Formula; Space group; Case; Method; Remark; Result
wolframite InO4Ta; -; Mg_In defect; r2SCAN with HSE06 band edges; further charges may be stable; "zero phonon line (electron capture at charge 0) 4.26 eV; relaxation energy (electron capture at charge 0) 1.34 eV; mean phonon energy (electron capture at charge 0) 54 meV; lower bound on the Huang Rhys factor (electron capture at charge 0) 25.0; classical barrier to nonradiative capture (electron capture at charge 0) 1.59 eV; emission peak if radiative (electron capture at charge 0) 2.92 eV"
monoclinic Lu2O11Ti4; C2/c; Ti_Lu defect; r2SCAN with HSE06 band edges; further charges may be stable; "zero phonon line (hole capture at charge 0) 3.81 eV; relaxation energy (hole capture at charge 0) 0.84 eV; mean phonon energy (hole capture at charge 0) 78 meV; lower bound on the Huang Rhys factor (hole capture at charge 0) 10.7; classical barrier to nonradiative capture (hole capture at charge 0) 2.63 eV; emission peak if radiative (hole capture at charge 0) 2.97 eV"
orthorhombic SiS2; Ibam; Al on Si's site; r2SCAN+rVV10 with HSE06 band edges; -; "zero phonon line (electron capture at charge 0) 2.84 eV; relaxation energy (electron capture at charge 0) 0.10 eV; emission peak if radiative (electron capture at charge 0) 2.74 eV; emission width at 300 K (electron capture at charge 0) 0.17 eV"
orthorhombic cordierite Al4Mg2O18Si5; -; Be_Al defect, site 8k at 0.25 0.25 0.25; r2SCAN with HSE06 band edges; further charges may be stable; "zero phonon line (electron capture at charge 0) 4.47 eV; relaxation energy (electron capture at charge 0) 1.47 eV; mean phonon energy (electron capture at charge 0) 89 meV; lower bound on the Huang Rhys factor (electron capture at charge 0) 16.5; classical barrier to nonradiative capture (electron capture at charge 0) 1.53 eV; emission peak if radiative (electron capture at charge 0) 3.00 eV"